First-principles data

When monoclinic Mn₂Pd₆Ag (C2/m, #12) is calculated with HSE06 (remark: not the ground state), the DOS near EF (about ±0.2 eV) is 0.270 states/eV per atom, the spin polarisation near the Fermi level is -20.95 % and the highest spin magnetic moment among all atomic sites is 4.508 μ_B.
When the (001) surface of Pd4Au5 (Immm) (11.9 Å film) is calculated with r2SCAN+SOC, the DOS near EF (about ±0.2 eV) is 0.617 states/eV per atom.
When the (110) surface of WN (Pm-3m) (9.6 Å film) is calculated with r2SCAN, the DOS near EF (about ±0.2 eV) is 0.421 states/eV per atom.
When a slab model of the (001) surface of MoNi₂ (~8 Å thick ({0001} of the parent hexagonal lattice), outermost Ni replaced by Pt) is calculated with r2SCAN, the DOS near EF (about ±0.2 eV) is 0.692 states/eV per atom.
When a (0001)-oriented rhombohedral MgPd₄Sn₂ surface (R3̄m, #166) (d_slab = 21.7 Å) is calculated with LDA, the DOS near EF (about ±0.2 eV) is 0.462 states/eV per atom.
We ran PBEsol on a (010)-oriented monoclinic IrTe₅ surface (C2/m, #12) (d_slab = 6.1 Å) and found that its DOS near EF (about ±0.2 eV) is 0.537 states/eV per atom.
We ran WC on a slab model of the (110) surface of ScAuZnAl (thickness ≈ 9 Å, Hg substituted for the outermost Zn) and found that its DOS near EF (about ±0.2 eV) is 0.396 states/eV per atom.
When a (111)-oriented cubic Pd₂P surface (Fm3̄m, #225) (d_slab = 16.3 Å) is calculated with AM05, the DOS near EF (about ±0.2 eV) is 0.608 states/eV per atom.
When the (100) surface of CaPdBi (Pnma) (3.7 Å film) is calculated with r2SCAN+SOC, the DOS near EF (about ±0.2 eV) is 0.645 states/eV per atom.
When bcc Fe (Im-3m) is calculated with PBEsol, the DOS near EF (about ±0.2 eV) is 0.954 states/eV per atom, the avg. Fermi velocity vF is 4.169 10⁵ m/s, the spin polarisation near the Fermi level is 43.90 %, the highest spin magnetic moment among all atomic sites is 2.071 μ_B, the MAE per atom (> 0 for easy axis) is 0.000 meV per atom and the K_MCA (> 0 for an easy axis) is 0.000 MJ/m³. In experiments on Fe (Im-3m), the ordered moment is 2.2 μB (bcc, for Fe, 0 K, neutron diffraction) and the magnetic anisotropy constant is 0.048 MJ/m³ (bcc, 300 K).
We ran LDA on the (010) surface of La2Cu2O5 (Pbam) (10.4 Å film) and found that its DOS near EF (about ±0.2 eV) is 0.322 states/eV per atom.
When a (001)-oriented orthorhombic BaNiGe surface (Cmce, #64) (d_slab = 7.7 Å) is calculated with r2SCAN, the DOS near EF (about ±0.2 eV) is 0.729 states/eV per atom.
We ran HSE06 on a slab model of the (100) surface of NbPt₃ (thickness ≈ 9 Å, Au substituted for the outermost Pt) and found that its DOS near EF (about ±0.2 eV) is 0.419 states/eV per atom.
When the (010) surface of Ti5WGe2Si2 (Cmmm) (4.4 Å film) is calculated with HISS, the DOS near EF (about ±0.2 eV) is 0.227 states/eV per atom.
We ran PBEsol on a (101̄1)-oriented rhombohedral Rh₄Cu surface (R3̄m, #166) (d_slab = 6.9 Å) and found that its DOS near EF (about ±0.2 eV) is 1.587 states/eV per atom.
When hexagonal Hf₆NiSe₂ (P6̄2m, #189) is calculated with r2SCAN-L, the DOS near EF (about ±0.2 eV) is 0.527 states/eV per atom.
We ran r2SCAN+SOC on a (110)-oriented tetragonal Hf₂RhAu₃ surface (P4mm, #99) (d_slab = 9.8 Å) and found that its DOS near EF (about ±0.2 eV) is 0.447 states/eV per atom.
When the (10-10) surface of Mg2Ga (P-62m) (13.4 Å film) is calculated with v2-sregTM, the DOS near EF (about ±0.2 eV) is 0.305 states/eV per atom.
We ran mBEEF on a (010)-oriented monoclinic Ag₄Al₃ surface (Cm, #8) (d_slab = 7.4 Å) and found that its DOS near EF (about ±0.2 eV) is 0.305 states/eV per atom.
We ran PBEsol on the (001) surface of Ca3Ir2Zn3 (Cmcm) (22.2 Å film) and found that its DOS near EF (about ±0.2 eV) is 0.326 states/eV per atom.
We ran r2SCAN+SOC on a (112̄0)-oriented trigonal YZr₂N₃ surface (P3̄m1, #164) (d_slab = 9.8 Å) and found that its DOS near EF (about ±0.2 eV) is 0.329 states/eV per atom.
When RhNi2Te6 (P-31m) is calculated with HSE06, the DOS near EF (about ±0.2 eV) is 0.275 states/eV per atom.
When orthorhombic Ba₂AuSe (Cmcm, #63) is calculated with r2SCAN, the DOS near EF (about ±0.2 eV) is 0.613 states/eV per atom.
When a (112̄0)-oriented rhombohedral V₂GaC surface (R3̄m, #166) (d_slab = 4.4 Å) is calculated with BLYP, the DOS near EF (about ±0.2 eV) is 0.518 states/eV per atom.
When a (010)-oriented monoclinic Hf₂Mo₃Si₄ surface (P2₁/c, #14) (d_slab = 6.7 Å) is calculated with r2SCAN, the DOS near EF (about ±0.2 eV) is 0.469 states/eV per atom.
We ran r2SCAN on a (001)-oriented monoclinic Ta₃GeSi₅ surface (C2, #5) (d_slab = 13.2 Å) and found that its DOS near EF (about ±0.2 eV) is 0.511 states/eV per atom.
We ran HSE06 on a (112̄0)-oriented rhombohedral Ta₃W₃Mo surface (R3m, #160) (d_slab = 9.0 Å) and found that its DOS near EF (about ±0.2 eV) is 0.621 states/eV per atom.
We ran r2SCAN on a (101̄0)-oriented hexagonal SrPt₂Ge surface (P6₃/mmc, #194) (d_slab = 3.8 Å) (remark: doubtful) and found that its DOS near EF (about ±0.2 eV) is 0.881 states/eV per atom.
When a (110)-oriented cubic Ti₂MoAu surface (Fm3̄m, #225) (d_slab = 6.7 Å) is calculated with PBEsol, the DOS near EF (about ±0.2 eV) is 1.000 states/eV per atom.
When a (110)-oriented cubic NbCr surface (Pm3̄m, #221) (d_slab = 10.8 Å) is calculated with PBEsol, the DOS near EF (about ±0.2 eV) is 1.125 states/eV per atom.
We ran r2SCAN on the (010) surface of ZrNbSi (Pnma) (5.4 Å film) and found that its DOS near EF (about ±0.2 eV) is 0.813 states/eV per atom.
When Hf2NbAl (Cmcm) is calculated with r2SCAN+SOC, the DOS near EF (about ±0.2 eV) is 0.756 states/eV per atom.